Relaxed structures from a DFT study of the aqueous cleavage of the Si-C bond of Si(OH)3-CH3 (a cluster model of a low-k organosilicate) by HF; no further explicit waters

They can include metastable forms and fragments. Learned potentials proposed many of the starting structures.

The reactants' complex (1 C, 1 F, 7 H, 3 O and 1 Si atoms, singlet), relaxed in B3LYP-D4 in a continuum of water:
13
pbc="F F F"
O 0.733 -0.571 1.755
Si 0.146 0.076 0.363
O -1.045 1.176 0.632
O -0.733 -1.066 -0.479
C 1.584 0.71 -0.588
F -3.138 -1.008 -1.164
H 0.115 -0.94 2.406
H -0.823 2.009 1.074
H -0.304 -1.895 -0.745
H 1.256 1.134 -1.55
H 2.303 -0.1 -0.791
H 2.107 1.496 -0.02
H -2.201 -1.022 -0.892

The products' complex (1 C, 1 F, 7 H, 3 O and 1 Si atoms, singlet), relaxed in B3LYP-D4 in a continuum of water:
13
pbc="F F F"
O 0.973 -0.658 -1.579
Si 0.598 -1.482 -0.235
O -0.988 -1.597 0.097
O 1.506 -0.791 0.916
C -0.698 2.047 0.305
F 1.021 -3.025 -0.406
H 0.49 -0.83 -2.402
H -1.506 -0.79 0.242
H 1.398 -1.058 1.842
H -0.885 1.429 1.196
H 0.386 2.149 0.152
H -1.147 3.041 0.448
H -1.148 1.566 -0.576

An intermediate (1 C, 1 F, 7 H, 3 O and 1 Si atoms, singlet), relaxed in B3LYP-D4 in a continuum of water:
13
pbc="F F F"
O 1.521 -0.53 -0.718
Si -0.141 0.217 -0.218
O 0.809 1.334 0.672
O -0.821 1.408 -1.182
C -0.998 -0.554 1.244
F -0.671 -1.011 -1.316
H 2.324 -0.341 -0.202
H 1.264 2.012 0.15
H -1.359 1.067 -1.911
H -2.018 -0.873 0.978
H -1.047 0.126 2.107
H -0.449 -1.459 1.556
H 1.586 -1.396 -1.159
